Calculated properties

Compound; Symmetry; Functional; in-plane (ab) hole effective mass [m_0]; Effective mass of holes in the c direction [m_0]
Fr4PoS; P4/mmm; r2SCAN+rVV10; 3.0; 1.9